Computed values

Crystal; Case; Functional; Remark; Result
amorphous Hf2Si2O5N2; one N2 molecule, at one cell's lowest site, centred 2.4 Å from the nearest atom of the undisturbed glass, closest contact N to Hf 2.51 Å; r2SCAN on r2SCAN+rVV10 geometries; "not checked against measurements; a learned potential made the glass"; E_sol (vs. free gas, < 0 if bound) 0.38 eV
an extra Ta atom in hydrogenated amorphous silicon carbonitride (SiCN:H) with 39% H; charge +3, Fermi level at mid-gap, mean over cells' lowest sites; HSE06 on r2SCAN geometries; "not checked against measurements; the glass is a bond-switching model; an electronic state is unsure; the glass settled further in some cells"; solution energy relative to an isolated Ta atom -1.96 eV